Simulation summary

Ba3SrMg4 [Im-3m] was studied in HSE06, where its formation energy per atom equals -0.06 eV atom⁻¹.

TaNb2VN4 [Pmm2] was studied in PBEsol, where its formation energy per atom equals -1.30 eV atom⁻¹.

TiNiP [P63/mmc] was studied in r2SCAN, where its formation energy per atom equals -1.00 eV atom⁻¹.

Within vdW-DF3-opt1, SrTiPt2In [I-4m2] is found to have a formation energy per atom of -0.72 eV atom⁻¹.

ZnPt3 [P-6m2, no. 187] was studied in PET-OMat-S (machine-learned potential), where its formation energy per atom equals -0.26 eV atom⁻¹.

Within r2SCAN, Sb4AlN5 [R3m] (remark: doubtful: two programs disagree under PBEsol) is found to have a formation energy per atom of 0.30 eV atom⁻¹.

Within r²SCAN+rVV10, InFBrI [R3m, no. 160] (remark: doubtful: it includes the strain energy of another functional's geometry) is found to have a formation energy per atom of -1.40 eV atom⁻¹.

Ga2Ag3Ca [Cmmm, no. 65] was studied in MS2 (remark: doubtful: it includes the strain energy of another functional's geometry), where its formation energy per atom equals -0.28 eV atom⁻¹.

Within PET-MAD-S 1.6 (machine-learned potential), Au6PdCd [I4/mmm, no. 139] is found to have a formation energy per atom of -0.14 eV atom⁻¹.

antiperovskite PtMn3N was studied in HSE06 (remark: not the ground state), where its formation energy per atom equals -0.50 eV atom⁻¹.

CuRu2Ti3 [P4/mmm, no. 123] was studied in rev-vdW-DF2 (remark: doubtful: it includes the strain energy of another functional's geometry), where its formation energy per atom equals -0.53 eV atom⁻¹.

Within HSE06, W2Al2SO7 [Imm2] (remark: doubtful: it includes the strain energy of another functional's geometry) is found to have a formation energy per atom of -2.04 eV atom⁻¹.

TaNb2Si6 [C222] was studied in r2SCAN, where its formation energy per atom equals -0.51 eV atom⁻¹.

Within PBEsol, Cs2NaLiZn2O4 [Cm] is found to have a formation energy per atom of -1.41 eV atom⁻¹.

CuAgB2S4 [I-4] was studied in PET-OMAD-S (machine-learned potential), where its formation energy per atom equals -0.33 eV atom⁻¹.

Within r²SCAN+D3(BJ), MoSnS4 [Pm, no. 6] is found to have a formation energy per atom of -0.47 eV atom⁻¹.

Within PBEsol, Ba3Sc2ZrSO8 [C2/m] is found to have a formation energy per atom of -2.90 eV atom⁻¹.

Within LAK, AlPdCaSi2 [I-4m2, no. 119] is found to have a formation energy per atom of -0.53 eV atom⁻¹.

Ba3In4O9 [R3] was studied in r2SCAN, where its formation energy per atom equals -2.24 eV atom⁻¹.

Within PBEsol, CaAg2SiSTe3 [Cm] is found to have a formation energy per atom of -0.49 eV atom⁻¹.

Within HSE06, In2Pd [I4/mcm, no. 140] is found to have a formation energy per atom of -0.53 eV atom⁻¹.

ZnSr2 [I4/mcm, no. 140] was studied in PBEsol, where its formation energy per atom equals -0.08 eV atom⁻¹.

CuPt2Co [Pmmm, no. 47] was studied in LDA, where its formation energy per atom equals -0.08 eV atom⁻¹.

Au4Mn [I4/m, no. 87] was studied in r²SCAN+rVV10, where its formation energy per atom equals -0.21 eV atom⁻¹.

HgCdSeS [Cc, no. 9] was studied in MACE-MPA-0+D3(BJ) (machine-learned potential), where its formation energy per atom equals -0.41 eV atom⁻¹.

Within HSE06, AgPtRhNb [I-4m2, no. 119] is found to have a formation energy per atom of -0.44 eV atom⁻¹.

GaZr2N [R3m, no. 160] was studied in RPA@r²SCAN, where its formation energy per atom equals -1.20 eV atom⁻¹.

Within HSE06, HgMn3S3Te [Pmm2, no. 25] (remark: not the ground state) is found to have a formation energy per atom of -0.85 eV atom⁻¹.

Within r2SCAN, MgTi3N [Pm-3m] is found to have a formation energy per atom of -0.80 eV atom⁻¹.

Tl2Li2STe3 [C2, no. 5] was studied in PBEsol, where its formation energy per atom equals -0.46 eV atom⁻¹.

CoIrSr2Si2 [P-4m2, no. 115] was studied in r2SCAN, where its formation energy per atom equals -0.63 eV atom⁻¹.

CsVOCl4 [C2] was studied in HSE06, where its formation energy per atom equals -1.73 eV atom⁻¹.